First-principles data

Compound  Case  Method  Remark  Result
fluorinated ZnO(10-10) surface of wurtzite, 11.9 F per nm²  I atom (bonded to 2 Zn of the surface) of reacted SiH2I2 (split into FH2ISi (with F from the slab, with no bond to the surface) and I (on Zn)), coverage = 0.75/nm2  HSE06 ΔSCF on r²SCAN+rVV10 geometries  not checked against measurements; the surface is metastable, as it has a lower form; other products may be lower  ΔBE(I 3d5/2) vs. I bonded to Si in SiH2I2(g) 0.00 eV
clean CoSi2(111) with the surface stacking sequence Si/Co/Si  I atom (bonded to Hf; one of 2 alike) of intact adsorbed HfI4, coverage = 0.91/nm2  PBEsol ΔSCF on r²SCAN+rVV10 geometries  not checked against measurements; at best metastable, as a reacted form is lower  ΔBE(I 3d5/2) vs. I bonded to Hf in HfI4(g) (adsorbate-free surface work function Φ added) -1.73 eV
bare monoclinic-phase ZrO2 (-111) substrate  I atom (bonded to Hf, and to Zr of the surface; I-Hf 2.93 Å, I-surface Zr 3.20 Å) of intact adsorbed HfI4, coverage = 0.75/nm2  r²SCAN ΔSCF on r²SCAN+rVV10 geometries  not checked against measurements  ΔBE(I 3d5/2) vs. I bonded to Hf in HfI4(g) -2.31 eV; I 3d5/2 BE shift, initial-state part (reference: I bonded to Hf in gas-phase HfI4) -1.23 eV; core-hole screening part of the I 3d5/2 CLS relative to I bonded to Hf in an isolated HfI4 molecule -1.08 eV
bare Rh(111) surface  I atom (bonded to Ti, and to 3 Rh of the surface; one of 3 alike) of intact adsorbed TiI4, coverage = 1.01/nm2  RPBE ΔSCF on r²SCAN+rVV10 geometries  not checked against measurements; partly dissociated, with a bond stretched by over 18%; at best metastable, as a reacted form is lower  core-level I 3d5/2 binding-energy shift (relative to I bonded to Ti in gaseous titanium tetraiodide, after adding the adsorbate-free surface's work function) -1.16 eV